SnSi2O6 (space group C222), at 5 GPa by r2SCAN -> electron effective mass 0.62 m₀
FeBi2F8 (space group C2/m), +1.5% biaxial strain in the (001) plane by PBEsol -> volume per atom 14.6 Å³ per atom
IrCo4Ni2 (space group R3m), -3% biaxial strain in the (0001) plane by BEEF-vdW -> net magnetic moment μ 1.18 Bohr magnetons per atom
Sb2InSn (space group P4/mmm), -3% biaxial strain in the (001) plane by r2SCAN+D3(BJ) (remark: doubtful: the k-mesh, or the interpolation on it, may be too coarse) -> DOS within ~0.2 eV of E_F 0.429 states/eV per atom, average electron speed at the Fermi level 10.06 10⁵ m/s